Simulation summary

Task: estimate the PBEsol result for MgSrBa2 in F-43m.
Answer: compression modulus 12 GPa

Task: estimate the PBEsol result for LaS2 in C2/m (at the lattice parameters of LaSe2).
Answer: total (electronic + ionic) dielectric constant 23.4

Task: estimate the rev-vdW-DF2 result for Ca4Sr2TeSeS4 in C2 (remark: doubtful).
Answer: effective mass of electrons 0.41 m0

Task: estimate the PBEsol result for WC-type NbN in P-6m2 (-3% axial strain along [11-20] at fixed cross-section) (remark: without LO-TO splitting).
Answer: ω_max(Γ) 574 cm-1

Task: estimate the rev-vdW-DF2 result for ordered GeS1.5Te0.5 in Pmn21 (remark: doubtful: it relaxed to a cell whose proportions differ from the given one's by over 8%).
Answer: volume 23.0 A^3/atom

Q: What does PBEsol give for BiSrBS4 in C2/m (biaxially strained by -2.4% in the (100) plane)?
A: The calculated energy gap is 1.29 eV.

Task: estimate the MS0 result for Al2AgAsSe2 in I-4m2.
Answer: effective mass of electrons 0.19 m0

Task: estimate the ωB97X result for MgCaTe2 in R-3m (-3.6% biaxial (0001) strain at constant perpendicular cell length).
Answer: calculated minimum direct band gap 7.679 eV

Q: What does PBEsol give for Sr2Ag3In in Cm?
A: The compression modulus is 48 GPa.

Q: What does PBEsol give for NbCo4Ga in F-43m?
A: The E_f is -0.19 eV atom⁻¹.

Q: What does PBEsol give for SrAl2C2 in P-3m1?
A: The effective mass of electrons is 0.34 m0.

Task: estimate the HSE06 result for Sn3HgSeTe3 in Amm2.
Answer: calculated energy gap 0.00 eV

Q: What does PET-OMat-S (machine-learned potential) give for Ba4SbI5 in C2/m?
A: The compression modulus is 9 GPa.

Task: estimate the PET-OMAD-S (machine-learned potential) result for MgCd2SeTe2 in Imm2.
Answer: volume 31.6 A^3/atom

Q: What does HSE06 give for Sc2GeTe in R-3m (remark: doubtful: it includes the strain energy of another functional's geometry)?
A: The energy per atom referenced to the P63/mmc structure is 23.41 meV per atom.

Q: What does SevenNet-0 (machine-learned potential) give for PbSnSr6NF in F-43m?
A: The longitudinal wave speed c_L in a polycrystal is 3.214 km/s, the speed of sound (shear waves, polycrystal) is 1.741 km/s and the Debye temperature from elastic constants is 186.6 K.

Q: What does PBEsol+D3(BJ) give for Cd4BeSe5 in I-4?
A: The calculated minimum direct band gap is 0.894 eV.

Q: What does PBEsol give for Cs2Cd2SPo2 in C2/m?
A: The volume is 38.0 A^3/atom.

Task: estimate the r2SCAN result for PbNa2I4 in Cmmm (biaxially strained by -2.4% in the (001) plane).
Answer: calculated minimum direct band gap 3.342 eV

Task: estimate the PBEsol result for Mn3BeTe4 in P3m1 (at the lattice parameters of BeCd3Te4).
Answer: magnetic moment per atom 1.87 Bohr magnetons per atom

Q: What does PET-OMat-S (machine-learned potential) give for MgSr2Sb2 in Cmc21?
A: The compression modulus is 31 GPa.

Task: estimate the r2SCAN result for In2ScN3 in P3m1 (biaxially strained by +1% in the (0001) plane).
Answer: strain energy per atom 2.439 meV per atom and average in-plane stress (tensile positive) 2.751 GPa

Task: estimate the r2SCAN result for Ag3Al2GaS6 in P31m.
Answer: volume 18.5 A^3/atom

Q: What does r2SCAN give for CuPd7 in Fm-3m?
A: The density ρ is 11.54 g/cc, the ⟨d_NN⟩ is 2.740 Å, the lattice parameter a is 7.749 Å and the average Pd-site bond length (12 nearest neighbors) is 2.740 Å.

Q: What does r2SCAN give for InAgMg2S4 in I-42m?
A: The directionally averaged hole effective mass (harmonic mean) is 0.639 m0.

Q: What does r2SCAN+D3(BJ) give for ordered BeBr1.5I0.5 in Cm (at the lattice parameters of Be2Cl3I) (remark: without LO-TO splitting)?
A: The ω_max(Γ) is 596 cm-1.

Task: estimate the HSE06 result for PbPt4Ti4Si3 in I-42m (at the lattice parameters of Ti4Pt4GeSi3).
Answer: calculated minimum direct band gap 1.553 eV

Q: What does SevenNet-0 (machine-learned potential) give for AlCa2F8 in C2/m (shear strain of +4.5% between the [100] and [010] directions)?
A: The strain energy per atom is 0.793 meV per atom and the stress in shear is 0.455 GPa.

Task: estimate the MACE-MPA-0 (machine-learned potential) result for SnTaBa2O6 in Fm-3m.
Answer: volume 15.4 A^3/atom

Q: What does r2SCAN give for RhTeS2 in C2/m (+0.8% biaxial strain in the (001) plane)?
A: The wavenumber of the lowest-lying optical phonon at the Brillouin zone centre (negative if imaginary) is 51.17 cm-1.

Task: estimate the HSE06 result for In2Zr6N in Fm-3m.
Answer: wavenumber of the lowest-lying optical phonon at the Brillouin zone centre (negative if imaginary) 44.11 cm-1

Task: estimate the B1WC result for LuSeF in Cmcm.
Answer: calculated energy gap 3.43 eV